Computed values

| crystal | space group | case | theory | remark | result |
|---|---|---|---|---|---|
| InGa3P3As | P3m1 | - | GGA-PBEsol | - | volume 22.0 Å³/atom |
| monoclinic AsFCl2 | Cm | 4.5 GPa | HSE06+D3(BJ) | - | calculated band gap 4.13 eV |
| rhombohedral InGa4As4Sb | R3m | - | PET-OMAD-S (machine-learned potential) | - | bulk modulus 56 GPa |
| monoclinic NbV2N | C2/m | - | mBEEF | - | density of states within about 0.2 eV of the Fermi level 0.562 states/eV per atom; mean Fermi velocity 3.266 10⁵ m/s |
| orthorhombic Mg2Cd3S4Se | Imm2 | - | PET-MAD-S 1.6 (machine-learned potential) | - | volume 24.9 Å³/atom |
| orthorhombic InGaS2 | Pmn21 | - | GGA-PBEsol | - | formation energy -0.56 eV/atom |
| monoclinic Nb3TeSe8 | C2/m | - | rVV10 | - | bulk modulus 41 GPa |
| rhombohedral Cd2Mg2SeTe3 | R3m | - | GGA-PBEsol | - | elastic Debye temperature 176.4 K |
| trigonal AcF2I | P-3m1 | uniaxial [1-100] strain of -0.8% | r2SCAN+rVV10 | - | volume 23.9 Å³/atom |
| orthorhombic Ga5AlSb6 | C222 | - | PET-OMat-S (machine-learned potential) | - | shear modulus (Hill average) 30.33 GPa; Young's modulus (Hill average) 74.78 GPa; Poisson's ratio (Hill average) 0.233; Vickers hardness (empirical estimate) 4.580 GPa; longitudinal speed of sound in a polycrystal 4.135 km/s; transverse speed of sound in a polycrystal 2.441 km/s |
| monoclinic Cd4Zn2SeS3Te2 | C2 | -4.5% (001) biaxial strain, out-of-plane dimension fixed | HSE | without LO-TO splitting | highest zone-center phonon frequency 325 cm-1 |
| tetragonal LiScO2 | I-42d | - | r²SCAN | - | hole mass (harmonic mean over directions) 3.091 m_e |
| rhombohedral Ti3Mo3SnGe | R3 | - | LDA+SOC | doubtful: it includes the strain energy of another functional's geometry | formation energy -0.33 eV/atom |
| Al5As3P2 | R3m | - | r²SCAN | - | density 3.194 g/cm³; mean distance to the nearest neighbour 2.406 Å; lattice constant a 3.958 Å; lattice constant c 48.48 Å; mean distance from the P site to its 4 nearest neighbours 2.397 Å |
| monoclinic LiAg2In3O6 | C2/m | - | DSH | - | calculated smallest direct gap 2.925 eV |
| rhombohedral In3Al2AsSb4 | R3m | - | DFT-LDA | doubtful: it includes the strain energy of another functional's geometry | formation energy -0.12 eV/atom |
| trigonal Hf2SnSSe5 | P3m1 | - | PET-OMAD-S+D3(BJ) (machine-learned potential) | - | lowest optical phonon at the zone centre (negative if imaginary) 25.21 cm⁻¹ |
| trigonal In5AlAs6 | P3m1 | uniaxial [1-100] strain of -1.5% | r²SCAN | - | lattice constant a 4.215 Å; lattice constant c 21.08 Å; density 5.323 g/cm³; mean distance to the nearest neighbour 2.582 Å; shortest distance from In to its first shell of neighbours 2.612 Å; longest distance from In to its first shell of neighbours 2.659 Å |
| tetragonal SrMgAg | I4/mmm | - | GGA-PBEsol | - | volume 27.6 Å³/atom |
| monoclinic Cd5Se4Te | C2/m | - | r²SCAN | - | density of states within about 0.2 eV of the Fermi level 0.110 states/eV per atom |
| tetragonal MgZn2Se3 | I-4m2 | - | optPBE-vdW | - | formation energy -0.92 eV/atom |
| cubic Zn3CdSe4 | P-43m | - | PET-OMAD-S+D3(BJ) (machine-learned potential) | - | energy of mixing from ZnSe and CdSe in the F-43m structure 10.92 meV/atom |
| rhombohedral MgZn3STe3 | R3m | in the unit cell of CdZn3STe3 | r²SCAN | - | static dielectric constant 9.9 |
| rhombohedral Ba3In4O9 | R32 | - | PBEsol+D3 | - | mean electron effective mass 0.26 m_e |
| body-centered cubic Ta | - | - | HSE | - | density of states within about 0.4 eV of the Fermi level 1.121 states/eV per atom |
| tetragonal SrGaAlS4 | P4/nbm | - | HSE | - | elastic Debye temperature 310.6 K |
| tetragonal CsNaCdS2 | I-4m2 | - | PET-OMat-S (machine-learned potential) | without LO-TO splitting | highest zone-center phonon frequency 273 cm-1 |
| rhombohedral BaSb2Te4 | R-3m | - | r2SCAN+rVV10 | - | volume 35.5 Å³/atom |
| tetragonal Fr2MgH4 | I4/mmm | - | GGA-PBEsol | - | elastic constant C13 6.89 GPa; elastic constant C33 29.26 GPa; elastic constant C44 8.97 GPa; Poisson's ratio (Hill average) 0.188; longitudinal speed of sound in a polycrystal 2.467 km/s; transverse speed of sound in a polycrystal 1.529 km/s |
| MgZn3S4 | Amm2 | - | SevenNet-0 (machine-learned potential) | - | formation energy -0.95 eV/atom |
| monoclinic BaSrAg2Se3 | Cm | - | HSE | - | energy of mixing from Ba2Ag2Se3 and Sr2Ag2Se3 in the C2/m structure 7.963 meV/atom |
| orthorhombic BaSrSi4 | Immm | - | HSE | doubtful: it includes the strain energy of another functional's geometry | formation energy -0.30 eV/atom |